Formula, Symmetry, Case, Theory, Remark, Result
orthorhombic GeO8Ti3, "C222, No. 21", -, r2SCAN with HSE06 band edges, only lower bounds, p-type limit of EF − EV 1.81 eV; depth of the n-type pinning level below EC 0.02 eV
rhombohedral Ba2NdO6Sb, "R-3, No. 148", Sb vacancy defect, DFT-HSE06, further charges may be stable; 4f levels left out, trap level Et − Ev (+1/+3) 1.73 eV; trap depth Ec − Et (+1/+3) 3.99 eV; trap level Et − Ev (-1/+1) 2.03 eV; trap depth Ec − Et (-1/+1) 3.69 eV; trap level Et − Ev (-5/-1) 2.51 eV; trap depth Ec − Et (-5/-1) 3.22 eV
tetragonal HfMgN2, "I4_1/amd, No. 141", "Ce-for-Mg substitution, under the most favorable growth conditions for the defect", r2SCAN with HSE06 band edges, -, E_form at the VBM (q = +2) -2.04 eV; E_form at the VBM (q = +1) -0.26 eV; E_form at the VBM (q = 0) 1.52 eV
MnCu7, Fm-3m, dilute Ru solute, DFT-r2SCAN, it replaces Cu; with a chemical potential of 0.0 eV for the replaced atom, E_sol relative to the pure solute element 0.33 eV
trigonal BiO6ScW, "P-31c, No. 163", "(0001) surface, outermost layer a half layer of Bi, subsurface 3 O, from the bulk band edges", DFT-HSE06, -, ionization energy 5.44 eV
hexagonal BaGeO9Si3, "P-6c2, No. 188", K-for-Ba substitution, r2SCAN with HSE06 band edges, further charges may be stable, number of unpaired spins in charge state 0 1; number of unpaired spins in charge state -1 0.00
hexagonal H7LiMg2Ru, "P6_3/mmc, No. 194", "(0001) surface, outermost layer 3 H, subsurface Mg, from the bulk band edges", DFT-r2SCAN, -, conduction band minimum below the vacuum level 2.08 eV
low quartz (O2Si), -, O self-interstitial, r2SCAN with HSE06 band edges, -, ZPL energy for hole capture by the -1 charge state 3.95 eV; reorganization energy for hole capture by the q = -1 defect 2.69 eV; photoluminescence peak energy for radiative recombination of a valence-band hole with the defect in charge state -1 1.26 eV; emission FWHM at 300 K for hole capture in charge state -1 0.95 eV
orthorhombic Ge2RhY, "Immm, No. 71", "(100) surface, outermost layer Ge2RhY, subsurface Ge2RhY", DFT-r2SCAN, -, surface energy per unit area 1.50 J m⁻²
cubic Rh, "Fm-3m, No. 225", Ge as a dilute alloying solute, DFT-r2SCAN, it replaces Rh, E_sol relative to the pure solute element -0.83 eV; dissolution enthalpy under solute-saturated conditions 0.57 eV; ΔV on adding the solute 0.3 Å³ per solute atom; binding energy Eb of the most strongly bound adjacent solute–vacancy pair 0.12 eV
2H-WSe2, P63/mmc, V on W's site, r2SCAN+rVV10 with HSE06 band edges, -, number of unpaired spins in charge state 0 1; number of unpaired spins in charge state -1 0.00
tetragonal MnO6Sr2Te, "I4/m, No. 87", "(001) surface, outermost layer a half layer of Sr, subsurface O", r2SCAN+U, -, offset of occupied surface levels above the VB edge 0.24 eV; empty surface state depth below EC 0.52 eV; direction-averaged surface stress (tensile positive) 0.0 N/m
rhombohedral BaC2MgO6, "R-3, No. 148", "F-for-O substitution, under the most favorable growth conditions for the defect", r2SCAN with HSE06 band edges, -, E_form (EF at midgap) 2.23 eV
monoclinic HfO2, "P2_1/c, No. 14", H-Ca pair (H_{i}–Ca_{Hf}), DFT-HSE06, shallow levels aren't counted, minimum stable defect charge q -3 e
skutterudite As12CeRu4, -, "neutral Ce vacancy defect, μ_Ce at the Ce-rich limit", DFT-r2SCAN, -, formation energy E_f 5.51 eV
rhombohedral O12S3Y2, "R-3c, No. 167", "(01-12) surface, outermost layer O, subsurface SO2", DFT-r2SCAN, -, surface energy per unit area 0.49 J m⁻²